Compound; Space group; Case; Functional; Remark; Result
AlN₂Ti; No. 141; He trapped at a vacancy of Ti, He next to 6 N, one Al atom moved from its own site to a site of Ti; r2SCAN; "not checked against measurements; the lone vacancy reconstructs, with one Al atom moved from its own site to a site of Ti"; "binding energy of interstitial He to the vacancy (positive if they attract, without zero-point energy) 3.98 eV; binding energy of interstitial He to the vacancy (positive if they attract, with zero-point energy) 4.03 eV"
AlMo₃; No. 223; He trapped at a vacancy of Al, He next to 12 Mo; r2SCAN+rVV10 on rescaled r2SCAN geometries; not checked against measurements; "binding energy of interstitial He to the vacancy (positive if they attract, without zero-point energy) 2.72 eV; binding energy of interstitial He to the vacancy (positive if they attract, with zero-point energy from r2SCAN) 2.75 eV"